Simulation summary

[r2SCAN meta-GGA] ZnInAlF6 (Imma): energy above hull = 15 meV/atom, cohesive energy = 4.40 eV/atom, density = 4.21 g/cm³
[r2SCAN meta-GGA] YCu3S3 (R-3, no. 148): energy above hull = 0.0 meV/atom, cohesive energy = 4.54 eV/atom, density = 5.10 g/cm³ [expt.: YCu3S3 (trigonal, P-3): density = 4.7 g/cm³ (pycnometric)]
[r2SCAN meta-GGA] La2SiO5 (P21/c): energy above hull = 66 meV/atom, cohesive energy = 6.88 eV/atom, density = 5.43 g/cm³
[r2SCAN meta-GGA] Y2Te4O11 (C2/c, no. 15): energy above hull = 0.0 meV/atom, cohesive energy = 4.85 eV/atom, density = 5.80 g/cm³, formation energy with spin-orbit coupling = -1.982 eV/atom